Simulation summary

Crystal; Symmetry; Case; Theory; Result
Zn2TaN3; Cmc21; -; r2SCAN+rVV10; V/N 12.5 Å³/atom
chromous orthosilicate; Fddd; temperature: 300; HSE06; "relative weight of the four-phonon channel in the scattering of phonons that carry heat, from HSE06-based Boltzmann transport at room temperature 10.4 %; κ-weighted median phonon MFP (HSE06, BTE, 300 K) 51.4 nm"
Fe2GeO5; P-1; -; r2SCAN+U; lowest zone-center optical phonon frequency 102 cm^-1
dilead chromate oxide; C2/m; -; r2SCAN0; static dielectric constant ε_0 25.2